Calculated properties

reaction Al(CH3)* + H* → Al* + CH4* on Al/Cu-terminated η2-CuAl(001) (axes b < c < a) | harmonic transition-state theory on optB88-vdW//rev-vdW-DF2 (remark: the same calculation in rev-vdW-DF2 missed its lab check on barriers; a lower minimum lies just before the saddle) | log10 of the forward rate constant in s⁻¹ (200 °C, per site at unit coverages) -3.2 | log10 of the forward rate constant in s⁻¹ (300 °C, per site at unit coverages) -0.4 | log10 of the forward rate constant in s⁻¹ (400 °C, per site at unit coverages) 1.5
Si2N2O (Cmc21), interstitial Pd diffusion, path: the lowest for long-range travel along one line, charge 0 | r2SCAN (remark: not checked against measurements) | lowest principal value of the saddle's elastic dipole less the ground state's orientation average (positive if it expands the crystal) 0.2 eV | middle principal value of the saddle's elastic dipole less the ground state's orientation average (positive if it expands the crystal) 3.8 eV | highest principal value of the saddle's elastic dipole less the ground state's orientation average (positive if it expands the crystal) 6.5 eV
SiO2/Al0.25Ga0.75N (polar faces), Al atom (bonded to 1 F at 1.67 Å and 3 N at 1.86 to 1.89 Å; bonded to the added F; 0.9 Å into the Al0.25Ga0.75N from the interface at the metal face (0001) of Al0.25Ga0.75N) at a Ga dangling bond (backed by three N) with added F (charge 0; at the interface at the metal face (0001) of Al0.25Ga0.75N) in a stack | PBEsol ΔSCF on HSE06 geometries (remark: atoms' shifts narrowly missed their lab check; one small model of the interface; the passivant doesn't stay bonded at the defect; the defect has rebonded away from its first site; the frozen core made Al's shifts 12% off in test molecules) | core-level Al 2p binding-energy shift (relative to the same atom without the defect) -1.00 eV | initial-state part of the Al 2p shift (relative to the same atom without the defect) -1.25 eV | final-state (screening) part of the Al 2p shift (relative to the same atom without the defect) 0.25 eV
gaseous TiF2Cl, name: chlorodifluorotitanium | binary-encounter-Bethe (BEB) theory on G0W0 levels//ωB97X-D3(BJ) (remark: not checked against measurements) | total electron-impact ionization cross section at 10 eV 0.00764 Å² | total electron-impact ionization cross section at 12 eV 0.0764 Å² | total electron-impact ionization cross section at 15 eV 0.742 Å² | total electron-impact ionization cross section at 20 eV 2.61 Å² | total electron-impact ionization cross section at 30 eV 5.38 Å² | total electron-impact ionization cross section at 50 eV 7.87 Å²
perovskite CaTiO3 with 1 Mg and 1 W both substituting for Ti per 8 formula units, lowest-energy config. found, stress = 0, SG P1, pseudocubic a ≤ b ≤ c, single domain, 0 K, const. strain | r²SCAN+rVV10 with PBEsol's Born charges and ε∞ (remark: this method missed its lab check; functionals disagree over twofold along one direction; the cell is polar, so this may be a frozen ferroelectric's response; r2SCAN+rVV10 overestimates undoped CaTiO3's permittivity) | mean static permittivity 167 | static permittivity along a 110 | static permittivity along b 247 | static permittivity along c 145
initially bare GaAs(110), after adsorbing 8.9 HBr per nm², 1.35 nm² cell | rev-vdW-DF2//r²SCAN+rVV10 (remark: a rebuilt layer, which a real surface needn't reach; r2SCAN+rVV10 missed its lab check on level shifts) | shift of the vacuum level from the unmodified surface (against the potential deep in the slab) 0.30 eV
polar orthorhombic (Pca21) Hf0.5Zr0.5O2 with Ba on 3.12% of the cation sites and compensating vacancies on 1.56% of the O sites, (111) film at +3% biaxial strain, one quasi-random Zr16Hf15BaO63 cell, uniform polarization reversal with the polar and spacer layers swapping roles | r²SCAN+rVV10 (remark: this method missed its lab check; real films switch at far lower fields) | intrinsic coercive field from the path's steepest slope (forward) 9.8 MV/cm | intrinsic coercive field from the path's steepest slope (backward) 9.6 MV/cm
bare WC(0001), ending in W, ordered monolayer of the carboxylic acid C7H6O2 (R-COOH → RCOO* + ½ H2, R = phenyl), areal density 3.9 nm⁻², 2-molecule supercell | r²SCAN+rVV10 on rev-vdW-DF2 geometries (remark: not checked against measurements; a carboxylate has bent over, and binds through its carbon too; a ring has leant over, and binds through its carbons) | reaction energy per molecule (from the uncoated surface and the gas, negative if favourable) -2.85 eV
GaN (P63mc), Ga-site Zn at a full basal ⟨a⟩ screw dislocation, Burgers vector 1/3⟨11-20⟩, line along ⟨11-20⟩, core structure: shuffle set, in the middle of a six-membered ring, one defect per 12.7 Å of line | dielectric-dependent r²SCAN hybrid on r²SCAN geometries (remark: the same calculation in r2SCAN missed its lab check in Si) | binding energy to the dislocation (positive if they attract, charge -1) 0.54 eV
gaseous AlMe2(OiPr), name: isopropoxodimethylaluminium (DMAI) | binary-encounter-Bethe (BEB) theory on G0W0 levels//ωB97X-D3(BJ) (remark: not checked against measurements) | total electron-impact ionization cross section at 100 eV 19.5 Å² | total electron-impact ionization cross section at 200 eV 15.3 Å² | total electron-impact ionization cross section at 500 eV 8.91 Å² | total electron-impact ionization cross section at 1000 eV 5.38 Å²
adsorbate-free Cu (100) facet, C atom (bonded to H, 2 C and Ru; one of 4 alike) of intact adsorbed Ru(EtCp)2, 0.99 nm⁻² coverage | r²SCAN+rVV10 (remark: partly dissociated, with a bond stretched by over 18%) | bond length C-H 1.08 Å | shortest bond length C-C 1.42 Å | longest bond length C-C 1.44 Å | bond length C-Ru 2.18 Å | height above the adsorbate-free surface's top heavy atom 4.0 Å
c-BN, O–O defect pair (O(N)–O(N)), charge 0, Cs symmetry, atom: the defect's O with the shorter distance to its nearest B, with 3 B as neighbours | RPBE at r²SCAN's lattice | single-atom (Einstein) wavenumber (stiffest axis, with all other atoms held) 836 cm-1
β-SiC, O–O defect pair (O(C)–O(C)), 3C polytype, charge +2, Cs symmetry, atom: the defect's O with the shorter distance to its nearest Si, with 3 Si as neighbours | RPBE at r²SCAN's lattice | single-atom (Einstein) wavenumber (stiffest axis, with all other atoms held) 531 cm-1
threefold-coordinated Si atom with one dangling bond and three Si neighbours, near the interface between Al2O3 and Si(001), 0.5 Å into the Si from interface 2, the lower (001) face of Si against Al2O3, total charge 0, reaction: among the atoms of Si-Cl + H2O, a step that breaks Si-Cl, Al-O and O-H and forms Si-O, Al-Cl and O-H | r2SCAN (remark: one path at one site in one model; the products have a lower arrangement; not checked against measurements) | energy of the final state relative to the neutral passivated site alone and H2O in the gas -0.40 eV
monoclinic ZrO2, Pd at the Zr position (Pd(Zr)), total magnetic moment 2 μB for q = +2 and 1 μB for q = +1, metastable configuration at q = +1 | HISS (remark: the same atoms are lower as another defect) | mass-weighted displacement ΔQ between the charge states (+2/+1) 2.82 amu^½ Å | largest displacement of an atom between the charge states (+2/+1) 0.18 Å
one Co adatom at the A step of Ir(111), the step with a square microfacet | PBEsol (remark: the same calculation in r2SCAN+rVV10 missed its lab check on metal adatoms) | adsorption energy at the step's foot, from the free atom (negative if bound) -5.882 eV
amorphous Ta2O5, reaction Ta-O + HBr → Ta-Br + H-O of one molecule with one Ta-O bond, at one 1.93 Å bond picked as typical, with the attacked Ta bonded to 5 O, and the leaving O to 2 Ta at an angle of 135° to the bond | r²SCAN+rVV10 (remark: a learned potential made the glass) | calculated gap of the cell at Γ (before the molecule comes) 3.66 eV | calculated gap of the cell at Γ (with the molecule beside it, before it reacts) 3.51 eV
the reaction SiH2I2* → SiHI2* + H* on Co/Si-terminated CoSi(100) precovered with 3.4 CH2CHCH2 per nm², 1.17 nm² cell | harmonic transition-state theory on RPBE//rev-vdW-DF2 (remark: the layer rearranges into a higher form than its reference, and a lower one may exist; it may split as it lands; the reactant is unbound in this method, so this means little) | log10 of the forward rate constant in s⁻¹ (200 °C) 13.0 | log10 of the forward rate constant in s⁻¹ (300 °C) 13.1 | log10 of the forward rate constant in s⁻¹ (400 °C) 13.1
rhombohedral LaAlO3 (R-3c), Si on Al's site next to Sr on La's site, charge 0, atom: O with 1 Si at 1.81 Å, 1 Al at 2.00 Å, 3 La at 2.53 to 2.69 Å and 1 Sr at 2.86 Å, 1.8 Å from the defect | r2SCAN | Bader charge of O (ground state) -1.57 e | change in the Bader charge of O (from the perfect crystal) -0.02 e
amorphous multicomponent oxide with In, Ga and Zn cations in a mole ratio of 2:3:1, Zn atom (bonded to 4 O; 3.71 Å from the defect) at an O vacancy (charge +2; the missing O was bonded to 2 Ga and 1 Zn; nearest metals Ga at 1.7 Å, Ga at 2.3 Å, Zn at 2.5 Å, Ga at 3.4 Å and Zn at 3.7 Å) | HSE06 on r²SCAN geometries (remark: such values missed their lab check; a learned potential made the glass; includes a lasting rearrangement of the glass) | quadrupole coupling C_Q of ⁶⁷Zn 33.6 MHz
cubic diamond (C), substitutional S impurity (S(C)), net charge -1, spin state S = 1/2, defect symmetry ~C2v | DD-PBE0 on HSE06 geometries (remark: probably depends on the cell's size) | net spin on all the C atoms 0.74 electrons | net spin on all the S atoms 0.26 electrons
SF6 on the clean wurtzite ZnO(10-10) surface, molecular adsorbate, areal density 0.75 nm⁻² | r²SCAN+rVV10 | deformation energy of the surface 0.00 eV | deformation energy of the adsorbate 0.01 eV | interaction energy of the deformed adsorbate and surface -0.40 eV | nonlocal dispersion term of the adsorption energy -0.24 eV
AlI3 on Al/Rh-terminated RhAl(110) with 15.8 preadsorbed Al atoms/nm², slab cell with a surface area of 1.01 nm² | optB88-vdW//rev-vdW-DF2 (remark: the same calculation in rev-vdW-DF2 missed its lab check on clean surfaces; the surface itself rearranges) | adsorption energy (negative if bound) -2.56 eV
NbI5* scission to NbI4* + I* on Si-terminated NbSi2 (10-12) precovered by 5.2 I nm⁻², slab cell with a surface area of 1.53 nm² | harmonic transition-state theory on optB88-vdW//rev-vdW-DF2 (remark: the same calculation in rev-vdW-DF2 missed its lab check on clean surfaces' barriers; it may split as it lands; only an estimate, as no saddle converged; may be too fast, as any rise to the separated fragments isn't counted) | log10 of the forward rate constant in s⁻¹ (200 °C) 11.8 | log10 of the forward rate constant in s⁻¹ (300 °C) 11.9 | log10 of the forward rate constant in s⁻¹ (400 °C) 12.0
reaction W((CH3)3CN)2(N(CH3)2)2* → W((CH3)3CN)(N(CH3)2)2* + (CH3)3CN* on W(110) | harmonic transition-state theory on r²SCAN+rVV10//rev-vdW-DF2 (remark: the same calculation in rev-vdW-DF2 missed its lab check on barriers) | log10 of the forward rate constant in s⁻¹ (200 °C) 8.2 | log10 of the forward rate constant in s⁻¹ (300 °C) 9.2 | log10 of the forward rate constant in s⁻¹ (400 °C) 9.8 | log10 of the backward rate constant in s⁻¹ (300 °C, per site at unit coverages) -9.2 | log10 of the reaction probability per collision from the gas (300 °C) 0.0
hexagonal La2O3 (P-3m1), Ge–O defect pair (Ge(La)–O(i)), net charge -1, C1 with pseudo-Cs symmetry | HSE06 at r²SCAN's lattice (remark: the structure may be metastable in r2SCAN; the structure changed as it relaxed) | bond length O-Ge (at the defect) 1.734 Å
SiH3SiH2* → SiH3* + SiH2* on Si-precovered (8.2 nm⁻²) Ru/Si-terminated CsCl-type RuSi(110), slab cell with a surface area of 0.97 nm² | RPBE//rev-vdW-DF2 (remark: the surface itself rearranges; an adsorbed state may be short-lived) | activation barrier from the adsorbed reactant 0.57 eV
amorphous In-Zn-O with In:Zn = 1:2, O atom (bonded to 4 Zn at 1.95 to 2.12 Å), melt-quench model no. 7, without defects | HSE06 on r²SCAN geometries (remark: such values missed their lab check; a learned potential made the glass) | quadrupole coupling C_Q of ¹⁷O 4.78 MHz
zinc-blende ZnS (F-43m), Ir at the Zn position (Ir(Zn)), under the most favourable growth conditions for the dopant, Δμ_Ir = 0 eV and Δμ_Zn = -1.12 eV relative to the elemental phases | r²SCAN with HSE06 band edges (remark: not checked against measurements) | formation energy with Fermi level at valence band top (charge +2) 0.95 eV | formation energy with Fermi level at valence band top (charge +1) 1.44 eV | formation energy with Fermi level at valence band top (charge 0) 2.51 eV | formation energy with Fermi level at valence band top (charge -1) 5.07 eV | formation energy with Fermi level at valence band top (charge -2) 8.37 eV | formation energy with Fermi level at valence band top (charge -3) 12.10 eV
wurtzite Al0.75Sc0.25N in which Hf replaces 4.17% of the cations and C replaces 4.17% of the anions, cell relaxed to zero stress, single Al34Sc12Hf2C2N46 SQS, lowest-energy polarization inversion path found with no imposed uniformity, 48 f.u. | r²SCAN+rVV10 (remark: not checked against measurements) | switching barrier 62.3 meV per formula unit
bare anatase TiO2(101), C atom (bonded to H, 2 C and Co; one of 5 alike) of intact adsorbed CoCp(CO)2, coverage 0.86 per nm² | r²SCAN ΔSCF on r²SCAN+rVV10 geometries (remark: its lab check passed, but had no case like this) | core-level C 1s binding energy (from the vacuum level of the adsorbate-free surface, calibrated to one measured line) 290.49 eV
hydroxylated (111)-oriented slab of bixbyite In2O3 with 3.4 bridged OH groups per nm², surface In atom (bonded to 5 O, and to N of the adsorbate; 1.1 Å below the adsorbate-free surface's top heavy atom; one of 2 alike) beside the adsorbed product of the step O-H* + Sn(NMe2)4 → O-Sn(NMe2)3* + HNMe2, 0.56 nm⁻² coverage | r²SCAN on r²SCAN+rVV10 geometries (remark: the product may have lower forms) | Bader charge of In (ground state) 1.90 e | Bader charge of In (with the core hole, counting its charge) 2.31 e | range of the initial-state In 3d5/2 shifts over the like atoms (highest less lowest) 0.13 eV